DFT-PBE predicts that Ta4NbGe3B (space group P-31m) (no spin) has a formation enthalpy of -0.48 eV per atom.

DFT-HSE06 gives Rb2AgFeF6 (space group Fm-3m, no. 225) a magnetic moment per atom of 0.00 μB per atom.

DFT-PBE gives KGaSiO4 (space group P63) a calculated minimum direct band gap of 3.96 eV.

PBEsol+DMFT at 600 K with a fixed double counting, paramagnetic gives CsNi2Te2 (space group I4/mmm, no. 139) (double counting: fixed, kelvin: 600) a PM-state E_gap (DMFT) of 0.0 eV, a DMFT mass enhancement of 1.7, a coefficient of the T-linear electronic heat capacity per formula unit in DMFT of 27.3 mJ/(mol K²), a largest long-lived local moment of the paramagnet along a single axis from dynamical mean-field theory of 0.2 μB and a largest single-axis instantaneous local moment from dynamical mean-field theory of 1.02 μB.

DFT-r2SCAN gives LuGaF6 (space group Fm-3m, no. 225) a formation enthalpy of -3.62 eV per atom.

In the lab, ZrCu (amorphous) shows a bulk modulus of 101.2 GPa. DFT-r2SCAN predicts that ZrCu (space group Pm-3m, no. 221) (no spin) has a compression modulus of 127 GPa.

r2SCAN+rVV10 predicts that ZrBrCl (space group R3m, no. 160) has a crystallographic density Dx of 4.95 g/cm³, a decomposition energy (negative if stable) of 3 meV/atom and an atomisation energy per atom of 4.69 eV per atom.

In the lab, CdSO4 (Pmn21) shows a formation enthalpy of -222.22 kcal/mol (291 K). DFT-r2SCAN gives CdSO4 (space group I-42m, no. 121) a formation enthalpy of -1.52 eV per atom.

DFT-r2SCAN predicts that RbBe2PS (space group I4mm, no. 107) has a crystallographic density Dx of 2.95 g/cm³.

DFT-r2SCAN gives Fe3Sb (space group Pm-3m) a magnetic moment per atom of 2.10 μB per atom.

DFT-r2SCAN gives Zr5Ga3Si (space group P63/mcm, no. 193) a mean atomic volume of 19.3 Å^3/atom.

DFT-HSE06 predicts that Li4SrAs2 (space group R-3m) has a calculated band gap of 1.46 eV.

DFT-r2SCAN predicts that LaPdZn4Ga2 (space group P4/mmm, no. 123) has a magnetic moment per atom of 0.00 μB per atom.

r2SCAN+U predicts that Pb2Fe5O9 (space group C2/m) has a mean atomic volume of 14.4 Å^3/atom.

DFT-r2SCAN gives BaCu3H5 (space group I4/mcm, no. 140) a magnetic moment per atom of 0.00 μB per atom.

DFT-r2SCAN predicts that Ca2MnAs2 (space group Ibam, no. 72) has a calculated minimum direct band gap of 1.44 eV.

an optimally tuned hybrid with spin-orbit coupling gives RbGaH2 (space group Cmcm) a calculated band gap of 2.14 eV.

DFT-r2SCAN gives MgMn3CoNi3 (space group Pmmm, no. 47) a mean atomic volume of 12.4 Å^3/atom.

DFT-r2SCAN gives ZrRu3C (space group Pm-3m) a mean atomic volume of 13.5 Å^3/atom.

DFT-PBE predicts that TaMo2Ge3Si3 (space group P4/nmm, no. 129) has a magnetic moment per atom of 0.00 μB per atom.

DFT-HSE06 gives Na5Te3 (space group I4/m, no. 87) a calculated minimum direct band gap of 2.23 eV.

r2SCAN+rVV10 predicts that Ti2OI2 (space group I4/mmm, no. 139) has a formation enthalpy of -1.53 eV per atom.

DFT-PBE predicts that NaMgBi (space group P4/nmm) has a calculated minimum direct band gap of 0.11 eV.

DFT-r2SCAN predicts that LuIr2B2 (space group Fddd, no. 70) has a decomposition energy (negative if stable) of 15 meV/atom.

r2SCAN+U predicts that CoInO3 (space group P63mc) has a crystallographic density Dx of 6.53 g/cm³ and a decomposition energy (negative if stable) of 115 meV/atom.

r2SCAN+rVV10 predicts that BaAu2SnS4 (space group C2221, no. 20) has a rigidity modulus of 15 GPa and a tensile modulus of 41 GPa.

r2SCAN+U gives BaMo2O4 (space group Cmcm) a formation enthalpy of -2.21 eV per atom.

r2SCAN+U+rVV10 gives CrVO4-type VPO4 (space group Cmcm) a crystallographic density Dx of 3.81 g/cm³.

TASK predicts that CdB6O10 (space group C2, no. 5) has a calculated band gap of 5.95 eV.

DFT-r2SCAN gives Rb2TlReO6 (space group Fm-3m) a mean atomic volume of 14.3 Å^3/atom.

DFT-r2SCAN gives imiterite Ag2HgS2 (no spin) a compression modulus of 61 GPa.

DFT-HSE06 predicts that K2TlInTe4 (space group I-42m, no. 121) has a calculated minimum direct band gap of 1.36 eV.